At the r²SCAN+rVV10 level, GdHBr (R-3m, #166) shows a magnetic moment of 0.00 μ_B/atom.
At the r2SCAN level, Hf3Ru2Au4 (I4/mmm, #139) shows a magnetic moment of 0.04 μ_B/atom.
At the r2SCAN level, MgPdAu4Zn4 (R-3m, #166) shows a magnetic moment of 0.00 μ_B/atom.
At the HSE06+D3 level, ThCuAsO (P4/nmm) shows a magnetic moment of 0.00 μ_B/atom.
At the r2SCAN level, ThNb2N4 (C2/m) shows a magnetic moment of 0.00 μ_B/atom.
According to PBE, Ni5S8 (F-43m, #216) has a magnetic moment of 0.00 μ_B/atom.
According to vdW-DF3-opt2, TlAsO3 (R-3, #148) has a magnetic moment of 0.00 μ_B/atom.
According to r2SCAN, La2Ru5B4 (Fmmm, #69) has a magnetic moment of 0.00 μ_B/atom.
According to LDA, MgNiSi (Pnma, #62) has a magnetic moment of 0.00 μ_B/atom.
At the r2SCAN level, Sr6IrPt2 (P-62m) shows a magnetic moment of 0.00 μ_B/atom.
At the r²SCAN+D4 level, LuBiO2Cl2 (P21/m) shows a magnetic moment of 0.00 μ_B/atom.
At the r2SCAN level, rocksalt thorium nitride (Fm-3m, #225) shows a magnetic moment of 0.00 μ_B/atom.
At the PBE level, KBaBN2 (Cmcm) shows a magnetic moment of 0.00 μ_B/atom.
According to r2SCAN, Ba2PdAg (Amm2, #38) has a magnetic moment of 0.00 μ_B/atom.
At the r2SCAN level, Pt2InSn2 (P63mc) shows a magnetic moment of 0.00 μ_B/atom.
According to r²SCAN+rVV10, La5Ni2Rh3 (Immm, #71) has a magnetic moment of 0.00 μ_B/atom.